PBEsol predicts that the Cu_4 cluster on NH<sub>2</sub>/H-terminated Si(100)-(2×1) (one NH<sub>2</sub> and one H per dimer, all NH<sub>2</sub> on the same side of the dimer row) (lowest-energy structure found, unreacted with the surface) (remark: the same calculation in r2SCAN+rVV10 missed its lab check; an atom lies within the surface; rests on an intact structure that is metastable against reacting with the surface) has an energy per metal atom referenced to the bulk phase of the metal of 1.01 eV, an E<sub>b</sub> = (E<sub>slab</sub> + n E<sub>atom</sub> − E<sub>cluster</sub>/slab)/n of 3.07 eV and a fragmentation energy into adsorbed clusters of 2 and 2 atoms of 0.92 eV.